Calculations on Fe3N2 [Pnma] with DFT (PBEsol) yield a longitudinal acoustic velocity (polycrystalline average) of 7.157 km/s, an aggregate shear-wave velocity V_S of 3.760 km/s and a Debye temperature (elastic) of 620.3 K. With HSE06 hybrid DFT, we obtain for Mg₃Pt₂PdGa₃ [P6̄2m, hexagonal] a computed bandgap energy of 0.00 eV. Calculations on a neutral iron vacancy (V_Fe) in ZrFeCo₄ [F4̄3m, cubic] (24-atom supercell) with r2SCAN meta-GGA yield a density of electronic states g(E) within roughly 0.4 eV on either side of the Fermi level of 0.949 states/eV per atom, a spin polarization near the Fermi level of -60.23 %, a net μ_spin per cell of 31.37 μB and a maximum site-projected spin moment of 3.140 μB. With HSE12s+SOC, we obtain for the (110) surface of Hf2VC3 [I4/mmm] (4.5 Å film) (remark: doubtful: it includes the strain energy of another functional's geometry) a surface energy γ of 1.60 J/m^2. With HISS, we obtain for the (101̄0) surface of La₃RhAl₃Ge₂ [P6̄2m, hexagonal] (18.7 Å slab) a vacuum work function of 2.66 eV. Calculations on the (110) surface of HfZr₄C₅ [I4/mmm, tetragonal] (4.7 Å slab) with HISS (remark: doubtful: it includes the strain energy of another functional's geometry) yield a surface energy γ of 1.83 J/m^2. With HSE06 hybrid DFT, we obtain for In substituting for Mo (site 3 of 3) in WMo3Se4Te4 [Pmm2] (1 in 6) (remark: doubtful: it includes the strain energy of another functional's geometry) a ΔE_sub of 3.94 eV. With r2SCAN meta-GGA, we obtain for ScZrAl [I4mm] an a-axis lattice constant of 3.186 Å and a unit-cell parameter c of 12.39 Å. With DFT (PBEsol), we obtain for the (112̄0) surface of ScPo [P6₃/mmc, hexagonal] (4.0 Å slab) a computed bandgap energy of 0.00 eV. Calculations on a neutral selenium vacancy (V_Se) (site 1 of 9) in HfPt₄Se₉Te [P3m1, trigonal] (vs. pure elements, 45 atoms/cell) with r2SCAN+D3(BJ)-ATM (remark: doubtful: it includes the strain energy of another functional's geometry) yield an energy of formation of 2.00 eV. Calculations on FeRh4ZnPb2 [P4/mmm] with vdW-DF-cx yield a density of electronic states g(E) within roughly 0.4 eV on either side of the Fermi level of 0.694 states/eV per atom, a spin polarization near the Fermi level of -53.01 % and a maximum site-projected spin moment of 3.083 μB. Calculations on W2Pt3Pd [Pmm2] with HISS yield a density of electronic states g(E) within roughly 0.4 eV on either side of the Fermi level of 0.392 states/eV per atom. With SevenNet-0 (machine-learned potential), we obtain for a neutral iridium vacancy (V_Ir) (next to 4 Ir and 8 Rh) in Ir₃Rh₂ [I4/mmm, tetragonal] (rhodium-rich, 25 atoms/cell) an energy of formation of 1.55 eV. With r2SCAN meta-GGA, we obtain for a germanium dopant on a silicon site (Ge_Si) in Pd₂Si [P4/nmm, tetragonal] (1 in every 8 substituted) an a-axis lattice constant of 3.765 Å, a unit-cell parameter c of 6.244 Å, an average distance from the impurity site to the 9 nearest atoms of 2.631 Å and a change in cell volume per atom of 0.757 %. Calculations on Y2TaNbN4O2 [Pm] with HSE12+SOC yield a bulk modulus of 186 GPa. Calculations on a phosphorus dopant on a nitrogen site (P_N) (site 2 of 6) in Hf₆ZrCN₆ [Cm, monoclinic] (1 in every 18 substituted) with r2SCAN meta-GGA (remark: doubtful) yield a ΔE_sub of 3.12 eV. With DFT-LDA, we obtain for ZrNiSi [Pnma, orthorhombic] a density of electronic states g(E) within roughly 0.4 eV on either side of the Fermi level of 0.489 states/eV per atom. Calculations on Ca₄La₃YIr₄Zn₄ [C2, monoclinic] with DFT (PBEsol) yield a heat of formation of -0.44 eV atom⁻¹. Calculations on the (112̄0) surface of Ti₂AlC [R3m, rhombohedral] (4.5 Å slab) with HISS (remark: doubtful: it includes the strain energy of another functional's geometry) yield a surface energy γ of 2.74 J/m^2. With r2SCAN+rVV10, we obtain for a sulfur dopant on a chlorine site (S_Cl) in Zr₂Br₃Cl₃ [P6̄2m, hexagonal] (1 in every 9 substituted) (remark: doubtful: the cells may differ in a second way, such as a distortion that only some of them made, so their differences needn't come from the stated change) a computed maximum gap around the Fermi energy of 0.870 eV and a computed electronic gap between occupied and empty levels of 0.000 eV. With DFT (PBEsol), we obtain for Hf₂Zr₂TaNb₃Sn₄ [C2, monoclinic] (remark: doubtful: the cell and its end members may not have kept one structure) a mixing energy relative to HfZrNb₂Sn₂ and HfZrTa₂Sn₂ in the I4mm structure of 0.328 meV per atom. Calculations on the (100) surface of AcZnPO [P4/nmm, tetragonal] (18.3 Å slab) with HSE06 hybrid DFT yield an average nearest-neighbor distance ⟨d_NN⟩ of 2.417 Å, a slab thickness d between the centres of the outermost atoms of 16.62 Å and a closest atom–atom distance of 2.326 Å. Calculations on Ba₃SrO₄ [Cmmm, orthorhombic] with MACE-MPA-0 (machine-learned potential) yield a bulk modulus of 68 GPa. With HISS, we obtain for BaCaZnN₂ [I4mm, tetragonal] (remark: doubtful) a hole effective mass m_h* harmonically averaged over directions of 0.742 m0.